HfSi₂ (#63), C dopant on a Si site, the 4c Si site whose nearest neighbor is Si at 2.58 Å / r2SCAN + defect scattering theory (remark: not checked against measurements) / residual resistivity in the dilute limit (averaged over directions) 34.1 μΩ cm per at.% / residual resistivity in the dilute limit (along a) 17.7 μΩ cm per at.% / residual resistivity in the dilute limit (along b) 73.4 μΩ cm per at.% / residual resistivity in the dilute limit (along c) 11.1 μΩ cm per at.%